The reaction C3H4F3S* → C3H4F3* + S* at a full inhibitor layer of CF3C2H4SH (bound by CF3C2H4SH → C3H4SF3* + ½ H2; 5.7 per nm²) on clean Ru(0001) surface (simulation cell cross-section 1.57 nm²) was studied in r2SCAN+rVV10, where its S-C distance at the transition state (a bond that the reaction breaks) equals 2.39 Å, its lower bound on the transition state's imaginary frequency equals 183 cm-1 and its zero-point correction to the activation barrier equals -0.07 eV.